First-principles data

| Crystal | Symmetry | Functional | Remark | Result |
|---|---|---|---|---|
| VWCO | R3m | PBE | - | in-plane ρλ product 7.482 10⁻¹⁶ Ω m²; ρ0λ along c 88.68 10⁻¹⁶ Ω m² |
| hcp Y | P63/mmc | PBEsol | without LO-TO splitting | highest Γ-point phonon frequency 156 cm⁻¹ |